Compound & Symmetry & System & Theory & Remark & Result \\
\hline
amorphous InGaO_x (In/Ga = 1/5) & - & O atom (bonded to 1 In and 2 Ga; 3.19 Å from the defect) at an O vacancy (charge 0; the missing O was bonded to 1 In and 2 Ga; nearest metals Ga at 1.6 Å, Ga at 2.1 Å, In at 2.2 Å, Ga at 3.0 Å and Ga at 3.3 Å) & r²SCAN & such values missed their lab check; a learned potential made the glass & ¹⁷O quadrupole coupling constant (C_Q) 4.24 MHz; asymmetry ηQ of the quadrupole coupling tensor 0.26 \\
an O vacancy with added F near the interface of amorphous HfO2 on amorphous SiO2 (model 2) & - & 0.3 Å into the amorphous HfO2 from interface 1 & HSE06 & one site in one model; shallow levels aren't counted & charge state stable throughout the band gap of amorphous HfO2 1 e \\
gas-phase protolysis MoH2(EtCp)2 + CH3OH → MoH2(CH3O)(EtCp) + EtCpH & - & EtCpH: 1-ethylcyclopentadiene & transition-state theory with Eckart tunneling on ωB97M-V//ωB97X-D3(BJ) & this method missed its lab check on rates; part of the path wasn't followed, so the barrier may be higher & log10 of the reaction efficiency k/k_coll at 100 °C in the high-pressure limit -29.1; log10 of the reaction efficiency k/k_coll at 200 °C in the high-pressure limit -24.3; log10 of the reaction efficiency k/k_coll at 300 °C in the high-pressure limit -21.2; log10 of the reaction efficiency k/k_coll at 400 °C in the high-pressure limit -18.9 \\
monoclinic O2Zr & - & manganese replacing zirconium (Mn_Zr), Q = -1, S = 2, ~C1 & DD-PBE0 on HSE06 geometries & - & N↑ − N↓ summed over all Mn atoms 3.82 electrons; N↑ − N↓ summed over all O atoms 0.14 electrons; N↑ − N↓ summed over all Zr atoms 0.04 electrons \\
F adatom on Si-precovered (15.7 per nm²), Si-terminated TaSi2(10-12) & - & lateral cell area: 1.53 nm² & rev-vdW-DF2 & the layer has a lower arrangement that the search missed; the layer is metastable & Bader net charge Q_ads -0.86 e; work-function difference between the surface with and without the adsorbate 0.10 eV; highest-frequency harmonic mode of the adsorbate 619 cm-1 \\
glassy In2O3 & - & O atom (bonded to 4 In; 3.84 Å from the defect) at an O vacancy holding one H (charge -1; as H on metal; the missing O was bonded to 3 In; nearest metals In at 1.7 Å, In at 1.9 Å, In at 2.2 Å, In at 3.3 Å and In at 3.7 Å) & r²SCAN & such values missed their lab check; a learned potential made the glass; the structure isn't a minimum in HSE06; it may ionize in a larger cell; metals trap two of the electrons, and in HSE06 such forms are almost never as stable as charge +1 & ¹⁷O quadrupole coupling constant (C_Q) -1.95 MHz; asymmetry ηQ of the quadrupole coupling tensor 0.74 \\
defect complex of C_O and H near the interface of amorphous Al2O3 on amorphous In3GaZn2O8 & - & 0.3 Å from interface 1 on the amorphous Al2O3 side & r²SCAN & one site in one model; not checked against measurements & energy required to remove the H atom to a free neutral atom at fixed defect charge -1 3.79 eV \\
IrSi & Pnma & MnP-type, b < a < c, uniaxial tension along [001], all other stress components relaxed & PBEsol & the same calculation in r2SCAN missed its lab check & ideal tensile strength (first maximum of the true stress) 24.5 GPa \\